Computed values

formula, symmetry, system, functional, result
CuLaMgP₂, P3m1, -, HSE, unit-cell parameter a 4.159 Å; c 6.890 Å; density 4.646 g/cm^3; mean nearest-neighbour (NN) spacing 2.587 Å; minimum interatomic distance 2.485 Å
GaZn₃Sr₃, P1̄, "aluminum replacing zinc (next to 2 Zn), substituted fraction x = 1/12", r²SCAN, unit-cell parameter a 4.671 Å; lattice parameter b 6.107 Å; c 15.05 Å; mean distance between the dopant and its 2 nearest neighbours 2.633 Å; ΔV_atom/V_atom 0.550 %